Relaxed structures from a DFT study of a Ge vacancy near the interface of SiO2 on Si0.5Ge0.5(001) strained to Si

They can include metastable forms and reference structures, such as a clean host or a free molecule. Learned potentials proposed many of the starting structures, and made any amorphous part.

A periodic cell (Ge87H12O138Si178, charge -2), relaxed in HSE06:
415
Lattice="10.8886 10.8886 0 -10.8886 10.8886 0 0.5626 0.159 30.5215" pbc="T T T"
O -8.04 8.168 0.164
O 2.84 8.184 0.16
O -2.54 2.688 0.286
O -2.528 13.573 0.283
Si 1.681 7.099 0.618
Si 1.681 17.98 0.627
Si -6.965 9.323 0.662
Si 3.919 9.336 0.657
Si -9.573 12.119 0.729
Si -6.487 15.061 0.659
Si 4.385 15.062 0.667
Si -3.406 7.377 0.827
Si -1.759 9.147 0.804
Si 9.134 9.122 0.778
Si 1.304 12.144 0.75
Si -3.612 12.442 0.8
Si 7.268 12.438 0.797
Si -3.395 18.249 0.803
Si -1.466 3.797 0.874
Si -1.461 14.687 0.876
Si 2.805 5.423 1.895
Si 2.788 16.31 1.925
Si -2.595 5.512 2.041
Ge -5.303 8.235 2.007
Ge 0.121 8.244 1.998
Ge 5.606 8.243 1.968
Si -8.089 10.874 2.037
Si 2.792 10.89 2.039
Si -2.585 16.4 2.042
Ge 0.119 19.124 1.999
Si 8.273 10.835 2.149
Ge -5.181 13.69 2.077
Ge 5.693 13.69 2.074
Ge 0.096 2.635 2.184
Si -2.607 10.869 2.188
Ge 0.087 13.544 2.22
Ge 4.193 6.791 3.342
Si 1.535 4.084 3.397
Ge -6.683 12.283 3.385
Ge 4.184 12.304 3.398
Si 1.497 15.009 3.45
Ge 4.148 17.683 3.397
Si -3.901 4.173 3.498
Ge -1.184 6.802 3.465
Si -9.41 9.555 3.457
Si -4.016 9.569 3.51
Si 1.467 9.574 3.46
Si 6.867 9.566 3.507
Si -3.885 15.061 3.502
Ge -1.199 17.703 3.479
Ge 9.612 12.173 3.588
Ge -1.294 12.24 3.655
Si -2.596 8.204 4.825
Si 2.853 8.2 4.771
Si 8.28 8.215 4.841
Si -8.013 13.661 4.813
Si 2.851 13.683 4.832
Si -2.594 2.781 4.873
Ge 0.177 5.395 4.862
Ge -5.359 10.911 4.891
Ge 5.516 10.921 4.883
Ge -5.337 16.343 4.852
Ge 0.135 16.324 4.935
Ge 5.528 16.334 4.872
Si 2.783 19.071 4.856
Ge 0.139 21.701 4.942
Ge 0.133 10.846 4.963
Si -2.583 13.767 4.981
Ge -3.922 6.824 6.25
Ge 1.571 6.809 6.233
Si -6.74 9.525 6.233
Si 4.127 9.547 6.229
Ge -9.339 12.263 6.24
Si -6.696 14.982 6.243
Si -1.226 4.069 6.262
Si -1.285 9.503 6.29
Ge -3.933 12.294 6.273
Ge 1.508 12.32 6.28
Ge 6.938 12.302 6.268
Si 4.138 15.013 6.28
Ge -3.929 17.709 6.265
Si -1.269 20.391 6.297
Si -1.303 15.149 6.441
Ge 1.409 17.773 6.392
Si -2.583 5.403 7.632
Ge -5.33 8.215 7.649
Ge 0.142 8.17 7.643
Ge 5.565 8.253 7.617
Si -8.043 10.848 7.647
Si 2.826 10.884 7.647
Si 8.267 10.86 7.63
Ge 0.147 2.731 7.672
Si 2.884 5.426 7.663
Si -2.598 10.88 7.669
Ge -5.301 13.678 7.669
Ge 0.113 13.712 7.705
Ge 5.546 13.679 7.663
Si 2.801 16.342 7.699
Si -2.587 16.597 7.922
Ge -0.144 19.039 7.919
Si 1.553 4.069 9.045
Ge -1.237 6.767 9.039
Si 7.17 9.321 9.015
Si 1.514 9.523 9.043
Ge 4.209 12.223 9.043
Ge -6.701 12.253 9.018
Si 1.493 20.403 9.018
Ge 4.237 6.812 9.063
Si -3.943 9.548 9.055
Ge 9.637 12.204 9.062
Ge -1.266 12.268 9.088
Si -3.903 15.011 9.057
Si 6.986 14.967 9.054
Si 1.429 15.081 9.131
Ge 4.185 17.709 9.084
Si -1.956 18.419 9.725
Ge 0.158 5.375 10.447
Si -2.593 8.168 10.396
Si 2.864 8.2 10.443
Ge 5.677 10.765 10.361
Si -8.002 13.624 10.448
Si 2.85 13.658 10.434
Ge -0.106 16.531 10.396
Ge 0.142 10.847 10.462
Ge -5.331 10.895 10.455
Si 8.306 13.614 10.461
Si -2.59 13.676 10.495
Ge -5.266 16.299 10.496
Ge 5.609 16.3 10.458
Si 2.815 19.092 10.469
Ge 0.154 21.697 10.476
Si -1.26 20.086 11.533
Ge -3.618 17.681 11.626
Ge 1.555 6.768 11.842
Si -1.285 9.484 11.801
Si 4.24 9.535 11.807
Si -6.73 9.567 11.838
Ge -9.32 12.224 11.839
Ge 1.595 12.214 11.844
Ge 6.96 12.192 11.839
Si 4.241 14.926 11.841
Ge 1.539 17.594 11.844
Si -1.223 4.049 11.856
Si 4.222 4.064 11.852
Ge -3.879 6.801 11.861
Ge -3.966 12.293 11.882
Si -1.181 14.975 11.869
Ge 5.724 8.151 13.03
Si 8.316 10.611 12.989
Ge 0.184 2.702 13.233
Si 2.925 5.389 13.245
Ge 0.076 8.115 13.192
Ge -5.314 8.235 13.179
Si -2.654 10.797 13.171
Ge 0.201 13.591 13.23
Si 2.946 16.256 13.244
Ge 0.095 18.992 13.173
Si -2.536 5.397 13.262
Si 2.922 10.847 13.282
Si -8.015 10.877 13.318
Ge 5.584 13.615 13.315
Si -2.547 16.267 13.258
Ge -5.335 13.679 13.374
Ge 9.636 12.011 14.377
Ge 4.347 6.835 14.53
Si 1.497 9.429 14.524
Ge -1.252 12.121 14.491
Si 1.481 20.306 14.534
Si 1.593 4.051 14.625
Si -3.976 9.526 14.642
Si 6.971 9.47 14.559
Si 1.62 14.915 14.629
Ge 4.284 17.708 14.609
Ge -1.246 6.771 14.734
Si -3.852 15.017 14.727
Si 7.032 14.982 14.68
Ge -1.228 17.637 14.711
Ge -6.72 12.273 14.82
Ge 4.195 12.251 14.798
Si 0.076 10.694 15.842
Si 8.399 13.451 15.827
Si 0.071 21.574 15.833
Si 2.858 8.129 15.9
Si -2.497 13.526 15.943
Ge 0.247 5.369 16.049
Si 8.277 8.197 16.039
Ge 0.268 16.247 16.041
Si 2.821 19.03 15.952
Ge -5.041 5.669 16.088
Ge 5.832 5.697 16.094
Si -2.637 8.218 16.057
Ge 5.676 10.821 16.083
Si 3.008 2.981 16.205
Ge -5.257 10.872 16.161
Si 3.038 13.845 16.206
O 1.07 0.857 16.581
O 1.092 11.732 16.595
Si -0.829 3.565 17.131
Si -0.787 14.483 17.208
Si 4.238 4.59 17.324
Si 1.85 6.559 17.34
Si -6.89 9.579 17.341
Si 4.029 9.568 17.293
Si -1.447 9.729 17.329
Si 9.444 9.718 17.315
Si 7.346 12.02 17.337
Si 4.252 15.463 17.333
Si -3.551 12.04 17.396
Si 1.846 17.433 17.36
Si 0.788 2 17.689
O 2.278 2.651 17.693
Si 0.818 12.877 17.703
O 2.317 13.51 17.7
Ge -3.934 7.149 17.763
Ge 6.959 7.166 17.759
O 3.075 5.616 17.888
H 3.124 10.551 17.948
O -2.451 10.917 17.886
O 8.44 10.909 17.87
O 3.091 16.498 17.881
H -7.803 10.528 18.036
H -1.353 3.946 18.455
O 6.843 12.907 18.618
O -5.854 14.844 18.599
H -1.216 14.886 18.56
O 5.039 14.856 18.627
O -0.879 19.813 18.642
O 1.125 7.211 18.65
O -0.897 8.929 18.656
O -4.057 12.886 18.703
O 1.121 18.056 18.683
Si -5.537 8.533 18.878
Si 5.352 8.54 18.871
O 0.312 1.257 19.046
O 0.342 12.121 19.055
Si 6.356 14.268 19.339
O -3.318 4.459 19.433
Si -0.229 7.652 19.399
Si -4.551 14.28 19.355
O -3.328 15.35 19.419
Si -0.234 18.536 19.404
O -1.258 6.388 19.462
O -1.275 17.285 19.471
Si -2.843 6.01 19.644
Si -2.858 16.902 19.64
O -4.935 9.826 19.724
O 5.931 9.838 19.725
O -6.123 7.525 20.045
O 4.76 7.529 20.034
Si 0.036 1.253 20.627
Si 0.064 12.133 20.635
O 5.899 13.92 20.836
O 0.192 8.138 20.887
O -5.038 13.989 20.856
O 0.182 19.032 20.889
O -1.521 12.083 21.018
O 9.34 12.081 21.01
O 0.676 2.605 21.204
O -3.104 6.318 21.237
Si -5.225 10.401 21.21
Si 5.646 10.394 21.219
O -10.184 10.783 21.222
O 0.724 10.775 21.238
O 0.71 13.488 21.198
O -3.118 17.197 21.237
O -6.219 11.669 21.274
O 4.646 11.655 21.299
O -7.62 13.845 21.518
O 3.303 13.877 21.485
Si -6.297 7.673 21.647
Si 4.584 7.662 21.639
Si -6.157 13.224 21.718
Si 4.747 13.217 21.709
Si 0.062 9.428 21.848
O -3.825 10.896 21.823
O 7.047 10.886 21.832
Si 0.052 20.325 21.843
O 1.61 4.959 21.938
O 1.625 15.853 21.927
O 3.066 7.254 22.009
O 3.072 18.16 22.019
Si 1.801 3.339 22.084
O -5.928 9.202 22.054
O 4.95 9.188 22.056
O -1.52 9.699 22.089
O 9.359 9.702 22.09
Si -2.271 11.131 22.103
Si 8.602 11.129 22.104
Si 1.834 14.236 22.068
O -5.325 6.688 22.471
O 5.553 6.677 22.466
Si -3.833 6.116 22.672
Si -3.842 16.998 22.673
Si 2.35 6.073 22.845
Si 2.351 16.972 22.84
O -3.885 4.56 23.136
O -3.89 15.445 23.145
O -5.656 13.411 23.249
O 5.236 13.422 23.24
O 0.776 9.147 23.259
O 0.777 20.052 23.252
O 1.557 2.812 23.588
O 3.489 5.25 23.644
O -2.132 11.798 23.56
O 8.748 11.801 23.559
O 1.611 13.699 23.571
O 3.489 16.156 23.647
O 1.362 6.705 23.947
O -3.137 6.958 23.87
O 1.342 17.596 23.928
O -3.144 17.844 23.869
Si -4.671 14.381 24.091
Si 6.222 14.388 24.086
H 1.99 3.238 24.331
H 2.036 14.133 24.315
Si 0.673 18.973 24.441
Si 0.678 8.075 24.455
O -0.845 7.748 24.797
O -0.855 18.664 24.782
O -3.657 13.442 24.921
O 7.231 13.447 24.919
Si -2.775 12.091 25.002
Si 8.11 12.094 25.002
Si 3.941 5.111 25.176
Si -2.29 7.225 25.222
O -5.544 15.215 25.169
O 5.35 15.225 25.163
Si 3.945 16.007 25.175
Si -2.29 18.122 25.215
O -3.685 10.817 25.457
O 7.198 10.821 25.458
O 1.393 19.546 25.748
O 2.756 4.224 25.846
O 4.09 6.565 25.844
O 1.385 8.666 25.762
O 2.763 15.111 25.84
O 4.092 17.456 25.852
O -2.161 5.829 26.045
O -1.542 12.351 26.011
O 9.344 12.353 26.012
O -2.135 16.728 26.037
O -2.931 8.379 26.172
O 7.95 8.379 26.169
O -5.442 8.844 26.242
O 5.44 8.843 26.24
Si -3.998 9.568 26.449
Si 6.883 9.569 26.447
H -8.051 10.622 26.403
H 2.833 10.624 26.426
O 0.782 2.693 26.691
O 0.787 13.577 26.68
Si -6.329 7.67 26.941
Si 4.555 7.665 26.937
Si -8.742 9.445 26.94
Si 2.142 9.444 26.957
Si 2.056 3.573 27.15
Si -0.712 13.132 27.148
Si 2.056 14.462 27.14
Si -0.717 2.243 27.153
O -1.513 3.621 27.494
Si -1.899 5.202 27.516
O -7.642 8.397 27.549
O -1.503 14.514 27.486
Si -1.889 16.094 27.508
O 3.243 8.388 27.552
O -3.968 10.189 27.95
O 6.908 10.19 27.948
O -7.73 13.525 27.86
O 3.154 13.529 27.86
O -5.56 15.057 27.943
O 5.324 15.069 27.946
O 5.422 6.849 28.043
O -5.462 6.858 28.049
O 1.07 20.826 28.045
O 1.639 4.77 28.134
O 1.071 9.932 28.071
O 1.634 15.662 28.119
O -0.673 6.041 28.191
O -0.673 16.93 28.206
O -5.483 12.361 28.309
O 5.403 12.374 28.297
O -3.259 16.267 28.337
O -3.261 5.38 28.362
O -0.533 12.068 28.361
O 10.352 12.066 28.364
Si -6.289 13.738 28.557
Si 4.595 13.747 28.555
Si -4.84 16.356 28.621
Si 6.044 16.363 28.633
Si -4.713 11.129 29.041
Si 6.164 11.139 29.033
Si 0.591 5.544 29.087
Si 0.135 10.774 29.093
Si 11.024 10.763 29.079
Si 0.596 16.426 29.091
O -0.974 9.782 29.741
O 9.918 9.761 29.716
O 1.414 6.73 29.809
O 5.094 10.239 29.846
O 1.426 17.606 29.813
H -3.134 7.304 29.915
O -5.774 10.215 29.853
H -3.121 18.165 29.893
O -3.623 11.801 30.015
O 7.254 11.812 30.005
O -0.011 4.502 30.145
O -6.462 14.069 30.128
O 4.417 14.075 30.127
O 0.007 15.375 30.148
O 5.784 5.399 30.22
O 5.763 16.297 30.23
H 2.491 2.287 30.276
H 2.466 13.223 30.307
O -9.903 11.233 30.359
O 0.981 11.262 30.369

A periodic cell (Ge87H12O138Si178, charge -3, net moment 1 μB), relaxed in HSE06:
415
Lattice="10.8886 10.8886 0 -10.8886 10.8886 0 0.5626 0.159 30.5215" pbc="T T T"
O -8.03 8.148 0.151
O 2.857 8.141 0.16
O -2.513 2.65 0.284
O -2.522 13.541 0.278
Si 1.699 7.06 0.633
Si 1.696 17.957 0.624
Si -6.959 9.301 0.663
Si 3.935 9.296 0.657
Si 1.326 12.111 0.736
Si -6.482 15.026 0.658
Si 4.405 15.033 0.655
Si -3.367 7.328 0.797
Si -1.738 9.098 0.779
Si -9.559 12.094 0.758
Si -3.607 12.411 0.796
Si 7.292 12.406 0.806
Si -3.375 18.222 0.8
Si -1.732 19.98 0.786
Si -1.433 3.736 0.904
Si -1.453 14.656 0.869
Si 2.807 5.372 1.907
Si 2.82 16.279 1.896
Si -2.563 5.471 2.037
Ge -5.262 8.2 1.959
Ge 0.14 8.215 1.998
Ge 5.621 8.208 1.967
Si 2.814 10.86 2.034
Si -2.57 16.371 2.037
Ge 0.136 19.09 2.007
Si -8.095 10.831 2.061
Ge -5.182 13.654 2.076
Ge 5.714 13.662 2.069
Si -2.6 10.811 2.151
Si 8.29 10.799 2.161
Ge 0.12 13.524 2.193
Ge 0.091 2.545 2.254
Ge -6.68 6.762 3.338
Ge 4.202 6.751 3.336
Si 1.538 4.028 3.419
Ge -6.682 12.247 3.392
Ge 4.208 12.274 3.396
Si 1.525 14.998 3.423
Si -3.86 4.123 3.496
Ge -1.17 6.775 3.465
Si -9.39 9.494 3.495
Si -4.013 9.538 3.499
Si 1.492 9.542 3.455
Si 6.883 9.528 3.506
Si -3.88 15.031 3.486
Ge -1.179 17.657 3.485
Ge -1.266 12.171 3.582
Ge 9.643 12.041 3.679
Si -2.587 8.182 4.817
Si 2.873 8.167 4.771
Si -8.03 13.588 4.841
Si 2.88 13.673 4.808
Ge 5.565 16.305 4.838
Si 2.841 18.972 4.811
Si -2.573 19.092 4.842
Si -2.567 2.719 4.882
Ge 0.183 5.361 4.866
Ge 0.152 10.819 4.941
Ge -5.359 10.877 4.903
Ge 5.543 10.891 4.882
Si -2.557 13.679 4.888
Ge -5.344 16.301 4.852
Ge 0.27 16.377 4.931
Ge 0.104 21.492 5.086
Ge -3.917 6.808 6.241
Ge 1.573 6.789 6.229
Si -6.766 9.487 6.219
Si 4.157 9.514 6.229
Ge 1.541 12.29 6.244
Si -6.706 14.941 6.244
Si -1.212 15.035 6.246
Ge -3.912 17.686 6.222
Si -1.218 4.033 6.269
Si -1.278 9.493 6.276
Ge -9.352 12.155 6.265
Ge 6.978 12.243 6.289
Ge -3.922 12.286 6.254
Si 4.157 15.02 6.256
Ge 1.334 18.015 6.449
Si -1.195 20.026 6.525
Si -2.576 5.387 7.623
Ge -5.33 8.206 7.635
Ge 0.146 8.163 7.635
Ge 5.587 8.212 7.629
Si 8.334 10.768 7.619
Si 2.843 10.865 7.632
Ge 5.568 13.671 7.635
Si 2.794 16.416 7.583
Ge 0.153 2.683 7.669
Si 2.877 5.401 7.659
Si -8.126 10.708 7.707
Si -2.59 10.875 7.655
Ge -5.289 13.67 7.675
Ge 0.153 13.689 7.658
Si -2.461 16.446 7.658
Ge -0.951 18.19 8.636
Si 1.296 20.099 8.885
Si 1.545 4.044 9.041
Ge -1.24 6.763 9.03
Si -3.942 9.545 9.039
Si 1.511 9.528 9.032
Ge -6.734 12.206 8.981
Ge 4.163 12.284 9.017
Si -3.835 15.049 9.005
Si 6.986 14.963 9.049
Si 1.533 15.058 9.034
Ge 4.211 6.813 9.056
Si 6.945 9.557 9.063
Ge 9.637 12.166 9.071
Ge -1.248 12.276 9.053
Ge 4.169 17.705 9.063
Ge 0.078 16.478 10.282
Si -2.521 19.055 10.302
Ge 0.156 5.371 10.437
Si -2.593 8.173 10.387
Si 2.849 8.212 10.445
Ge -5.328 10.907 10.435
Ge 5.54 10.913 10.429
Si -7.994 13.61 10.435
Si 2.854 13.687 10.418
Ge -5.25 16.312 10.444
Ge 5.606 16.314 10.439
Si 2.811 19.149 10.416
Ge 0.209 21.631 10.4
Ge 0.141 10.861 10.45
Si 8.311 13.614 10.453
Si -2.573 13.694 10.456
Ge 1.542 6.774 11.837
Si -1.288 9.498 11.789
Si 9.592 9.499 11.773
Si -6.729 9.583 11.821
Si 4.161 9.593 11.833
Ge -9.336 12.206 11.809
Ge -3.957 12.315 11.849
Ge 1.564 12.267 11.826
Si -6.652 14.964 11.822
Si 4.219 14.979 11.84
Si -1.187 15.063 11.778
Ge -3.83 17.727 11.801
Ge 1.546 17.669 11.804
Si -1.231 4.059 11.855
Ge -3.885 6.81 11.853
Ge 6.913 12.288 11.873
Ge 5.603 8.252 13.14
Ge 0.188 2.714 13.216
Si 2.933 5.406 13.23
Ge 0.069 8.13 13.188
Ge -5.314 8.259 13.167
Si -2.653 10.823 13.155
Si 8.24 10.804 13.16
Ge 0.168 13.673 13.186
Si -2.529 16.322 13.242
Si 2.91 16.316 13.231
Ge 0.074 19.023 13.168
Si -2.543 5.414 13.263
Si -8.016 10.895 13.303
Si 2.861 10.906 13.302
Ge -5.33 13.693 13.35
Ge 5.547 13.694 13.35
Si 1.461 9.463 14.531
Ge 9.617 12.147 14.485
Ge -1.261 12.175 14.459
Si 1.461 20.345 14.529
Si 1.599 4.061 14.607
Ge 4.279 6.871 14.582
Si -3.973 9.546 14.632
Si 6.911 9.543 14.634
Si 1.595 14.964 14.611
Ge 4.261 17.756 14.601
Ge -1.249 6.787 14.734
Si 7.016 15.04 14.712
Si -3.855 15.05 14.691
Ge -1.242 17.69 14.725
Ge -6.722 12.293 14.806
Ge 4.163 12.297 14.811
Si 0.047 10.744 15.83
Si 0.055 21.617 15.845
Si 2.809 8.181 15.939
Si -2.515 13.559 15.923
Si 8.374 13.555 15.933
Ge 0.258 5.384 16.037
Ge 0.249 16.282 16.041
Si 2.8 19.072 15.954
Ge -5.072 5.724 16.092
Ge 5.826 5.722 16.079
Si -2.637 8.241 16.055
Si 8.25 8.239 16.055
Ge -5.264 10.888 16.15
Ge 5.622 10.887 16.15
Si 3.011 3.001 16.198
Si 3.003 13.894 16.199
O 1.078 0.869 16.605
O 1.076 11.763 16.597
Si -0.809 3.624 17.2
Si -0.812 14.515 17.196
Si 4.236 4.615 17.316
Si 1.836 6.582 17.347
Si -6.898 9.607 17.347
Si 3.987 9.606 17.342
Si -1.458 9.763 17.321
Si 9.427 9.757 17.328
Si 4.23 15.501 17.328
Si -3.567 12.066 17.379
Si 7.32 12.063 17.386
Si 1.831 17.469 17.358
Si 0.798 2.022 17.702
O 2.288 2.673 17.694
Si 0.793 12.912 17.698
O 2.285 13.56 17.697
Ge -3.946 7.184 17.762
Ge 6.939 7.183 17.759
O 3.079 5.651 17.878
O -2.467 10.947 17.882
O 8.42 10.945 17.888
O 3.072 16.534 17.89
H -7.796 10.565 18.048
H 3.076 10.555 18.039
H -1.245 14.914 18.548
H -1.232 4.037 18.551
O -0.887 8.965 18.645
O -5.865 14.876 18.601
O 5.02 14.872 18.611
O 1.106 7.204 18.668
O -4.069 12.915 18.687
O 6.818 12.913 18.692
O 1.102 18.09 18.68
O -0.898 19.847 18.656
Si -5.543 8.555 18.883
Si 5.337 8.551 18.879
O 0.327 1.274 19.061
O 0.318 12.156 19.052
Si -4.563 14.301 19.35
O -3.339 4.485 19.423
Si -0.244 7.681 19.397
Si 6.327 14.301 19.355
O -3.34 15.371 19.424
Si -0.251 18.564 19.405
O -1.287 6.43 19.466
O -1.292 17.313 19.47
Si -2.868 6.037 19.644
Si -2.874 16.924 19.642
O -4.942 9.846 19.734
O 5.935 9.842 19.732
O 4.76 7.537 20.049
O -6.111 7.538 20.055
Si 0.037 1.265 20.637
Si 0.039 12.157 20.63
O -5.047 13.996 20.849
O 0.182 8.164 20.883
O 5.85 13.995 20.856
O 0.174 19.047 20.893
O -1.546 12.096 21.017
O 9.338 12.088 21.011
O 0.665 2.619 21.221
O -3.118 6.322 21.244
Si -5.236 10.413 21.221
Si 5.647 10.408 21.219
O -10.186 10.796 21.237
O 0.707 10.802 21.232
O 0.675 13.513 21.201
O -3.129 17.212 21.24
O -6.233 11.679 21.281
O 4.656 11.679 21.284
O -7.628 13.857 21.515
O 3.268 13.86 21.517
Si -6.291 7.681 21.657
Si 4.584 7.678 21.651
Si -6.165 13.236 21.716
Si 4.729 13.235 21.72
Si 0.055 9.451 21.845
O -3.839 10.907 21.839
O 7.046 10.896 21.837
O 1.608 4.972 21.935
O 1.617 15.866 21.921
Si 0.05 20.335 21.852
O 3.065 7.269 22.019
O 3.078 18.16 22.021
Si 1.797 3.354 22.09
O -5.936 9.213 22.064
O 4.942 9.209 22.061
O -1.527 9.714 22.091
O 9.357 9.712 22.101
Si -2.283 11.143 22.109
Si 8.6 11.139 22.108
Si 1.801 14.247 22.08
O -5.321 6.704 22.494
O 5.552 6.696 22.484
Si -3.832 6.117 22.685
Si -3.845 17.006 22.679
Si 2.346 6.085 22.846
Si 2.354 16.973 22.839
O -3.888 4.558 23.143
O -3.893 15.449 23.143
O 0.784 9.17 23.249
O -5.662 13.421 23.245
O 5.231 13.419 23.25
O 0.777 20.054 23.257
O 1.562 2.83 23.596
O 3.479 5.259 23.648
O -2.135 11.806 23.566
O 8.745 11.814 23.56
O 1.551 13.726 23.584
O 3.485 16.143 23.64
O 1.345 6.716 23.937
O -3.116 6.943 23.882
O 1.35 17.598 23.929
O -3.137 17.843 23.873
Si -4.673 14.383 24.091
Si 6.219 14.385 24.093
H 1.997 3.254 24.339
H 1.993 14.143 24.329
Si 0.686 8.098 24.447
Si 0.679 18.972 24.445
O -0.841 7.796 24.797
O -0.846 18.654 24.785
O -3.667 13.437 24.921
O 7.224 13.442 24.929
Si -2.782 12.086 25.009
Si 8.107 12.089 25.008
Si 3.936 5.11 25.179
Si -2.266 7.227 25.231
O -5.545 15.221 25.165
O 5.348 15.228 25.164
Si 3.936 15.996 25.173
Si -2.281 18.112 25.22
O -3.687 10.805 25.457
O 7.2 10.809 25.455
O 1.42 8.678 25.741
O 1.404 19.545 25.746
O 2.756 4.212 25.842
O 4.084 6.561 25.849
O 2.759 15.092 25.832
O 4.073 17.448 25.844
O -1.549 12.342 26.017
O 9.344 12.339 26.012
O -2.132 16.715 26.035
O -2.089 5.836 26.05
O -2.931 8.365 26.18
O 7.963 8.372 26.171
O -5.441 8.823 26.23
O 5.451 8.827 26.24
Si -4.002 9.553 26.45
Si 6.892 9.558 26.45
H -8.038 10.614 26.408
H 2.871 10.624 26.429
O 0.79 2.667 26.68
O 0.789 13.555 26.678
Si -6.332 7.654 26.936
Si 4.563 7.655 26.943
Si -8.734 9.439 26.944
Si 2.166 9.447 26.951
Si 2.059 3.551 27.145
Si 2.061 14.439 27.139
Si -0.708 2.223 27.153
Si -0.709 13.117 27.153
O -1.499 3.604 27.488
Si -1.879 5.185 27.522
O -7.637 8.387 27.549
O -1.498 14.501 27.482
Si -1.882 16.081 27.508
O 3.254 8.385 27.555
O -7.725 13.504 27.848
O 3.164 13.502 27.845
O -3.978 10.166 27.95
O 6.925 10.173 27.948
O -5.557 15.044 27.932
O 5.323 15.041 27.928
O -5.467 6.831 28.035
O 5.43 6.832 28.041
O 1.081 9.933 28.045
O 1.073 20.815 28.039
O 1.635 4.745 28.126
O 1.641 15.638 28.115
O -0.661 16.917 28.192
O -3.266 5.359 28.317
O -0.674 6 28.256
O -5.476 12.345 28.282
O 5.415 12.343 28.289
O -3.255 16.25 28.334
O 10.357 12.048 28.361
O -0.531 12.051 28.362
Si -6.282 13.719 28.544
Si 4.605 13.716 28.546
Si -4.836 16.336 28.622
Si 6.045 16.335 28.614
Si -4.721 11.116 29.038
Si 6.176 11.114 29.04
Si 0.608 5.494 29.123
Si 0.145 10.753 29.086
Si 11.035 10.75 29.086
Si 0.603 16.408 29.087
O -0.955 9.743 29.716
O 9.934 9.75 29.724
O 1.434 6.686 29.823
O -5.793 10.219 29.849
O 5.106 10.204 29.841
O 1.435 17.584 29.805
H -3.081 7.241 29.885
H -3.111 18.148 29.89
O -3.626 11.79 29.999
O 7.265 11.786 30.011
O -6.451 14.041 30.114
O 4.439 14.042 30.115
O -0.002 15.352 30.127
O 0.055 4.427 30.184
O -5.106 16.261 30.217
O 5.788 16.262 30.21
H 2.496 2.306 30.338
O -9.872 11.232 30.341
H 2.5 13.159 30.273
O 0.994 11.226 30.361
